Cm ScAl3N4(010) on P4/mmm TiAl(101)
functional: r²SCAN+rVV10
remark: an idealized interface; this method failed its lab check
ion-clamped inverse interfacial capacitance C_i⁻¹: -0.8 m²/F
frozen-ion interfacial contribution to the equivalent oxide thickness: -0.3 angstrom

InAlAs (In fraction 0.5625)/In0.4375Ga0.5625As0.8125Sb0.1875 heterostructure, pseudomorphic on InP(001)
functional: HSE06 + SOC
conduction band offset E_c(second layer) − E_c(first layer): -0.357 eV
valence band offset E_v(first layer) − E_v(second layer): -0.433 eV
theoretical E_g(first layer): 1.293 eV
theoretical E_g(second layer): 0.503 eV

a-Ga0.6Ta0.4O1.9/single-layer MoSe2 gate stack
functional: dielectric-dependent PBE0
remark: a learned potential made the glass; this method failed its lab check
theoretical insulator band gap: 5.892 eV

a-P0.7Si0.3O2.35/Si3Ge gate stack
functional: r²SCAN
remark: a learned potential made the glass; this method failed its lab check
density of the insulating layer: 1.936 g/cm³
electronic contribution to the insulator's dielectric constant: 1.970

ZnSe(110) [F-43m] grown on CuAlSe2(110) [I-42d]
functional: r²SCAN+rVV10
work of separation: 1.12 J/m2
closest atomic contact across the interface: 2.37 angstrom
interface dipole: -0.31 eV

BaNb2O6(010) [C222_1] grown on Cu2GeS3(010) [Cc]
functional: r²SCAN+rVV10
work of separation: 0.75 J/m2
minimum distance across the interface d_min: 1.84 angstrom
interface dipole: -1.38 eV

Ga(100) [Cmce] on Xe(111) [Fm-3m]
functional: r²SCAN+rVV10 with HSE06 band edges
remark: this method failed a lab check: a barrier's change between two metals on one substrate
electron barrier height: 3.19 eV
hole barrier height: 3.78 eV

LaH2/6H-SiC(000-1) Schottky contact
functional: r²SCAN with HSE06 band edges
remark: this method failed its lab check
electron barrier height: 2.18 eV
hole barrier height: 0.73 eV

Fm-3m Ag(100) on P-4m2 Si3Ge(210) [diamond structure (310)]
functional: r²SCAN+rVV10 with HSE06 band edges
remark: this method failed a lab check: a barrier's change between two metals on one substrate
electron barrier height: 0.57 eV
hole barrier height: 0.25 eV

C(0001) [P6_3/mmc] on GeAsSe(001) [Pnna]
functional: r²SCAN+rVV10 with HSE06 band edges
remark: this method failed a lab check: a barrier's change between two metals on one substrate
electron barrier height: 0.72 eV
hole barrier height: 1.56 eV

IrRh gate on a-SiO2
functional: r²SCAN with HSE06 band edges
remark: a learned potential made the glass; doubtful
hole barrier height: 4.529 eV

ZnTe(110) [F-43m] on AlInAs2(100) [P-4m2] [zincblende (110)]
functional: HSE
remark: not checked against measurements
valence band offset E_v(film) − E_v(substrate): 0.00 eV
conduction band offset E_c(film) − E_c(substrate): 0.62 eV

NbB/β-Ga2O3(001) Schottky contact
functional: r²SCAN
interface energy per unit area: 0.92 J/m2

La3Se4/Si(100) Schottky contact
functional: r²SCAN
interface energy per unit area: 0.95 J/m2

Pnma SrTa2O6(100) on F-43m ZnS(110)
functional: r²SCAN+rVV10
work of separation: 1.02 J/m2
minimum distance across the interface d_min: 2.05 angstrom
interface dipole: -2.36 eV

CuSbS2(001) [Pnma] on Ge4As2Te7(0001) [R-3m]
functional: r²SCAN+rVV10 with HSE06 band edges
valence band offset E_v(film) − E_v(substrate): -0.72 eV
conduction band offset E_c(film) − E_c(substrate): 0.76 eV

In2O3(0001) (corundum type)/W(110) interface
functional: r²SCAN+rVV10
equilibrium interfacial distance d_0: 1.92 angstrom

Zr/GaN(000-1) Schottky contact
functional: r²SCAN with HSE06 band edges
remark: this method failed its lab check
electron barrier height: 0.16 eV
hole barrier height: 2.99 eV

MgRh/AlN(000-1) Schottky contact
functional: r²SCAN
interface energy per unit area: 2.06 J/m2

largely disordered Al3Nb gate on a-ZrO2, with 7 O/nm² at the interface
functional: r²SCAN with HSE06 band edges
remark: a learned potential made the glass; doubtful
hole barrier height: 4.252 eV

InAs/CdSe0.9375Te0.0625 on InAs(110)
functional: HSE06 + SOC
valence band offset E_v(first layer) − E_v(second layer): 0.683 eV
theoretical E_g(first layer): 0.300 eV
theoretical E_g(second layer): 1.299 eV

NiSi/Si(110) Schottky contact, with segregated Mg
functional: r²SCAN with HSE06 band edges
remark: this method failed its lab check
electron barrier height: 0.49 eV
hole barrier height: 0.63 eV

ZrO2(001) (baddeleyite type)/Cr(110) interface
functional: r²SCAN+rVV10
remark: this method failed a lab check: a work of adhesion's change between two substrates
work of separation: 2.18 J/m2
W_adh (upper limit 2 × metal surface energy): 2.18 J/m2
contact angle (CA): 108 deg

Ca3V2O8(100) [C2/m] grown on Gd3GaO6(110) [Cmc2_1]
functional: r²SCAN+rVV10
work of separation: 1.89 J/m2
minimum distance across the interface d_min: 2.29 angstrom
interface dipole: 1.19 eV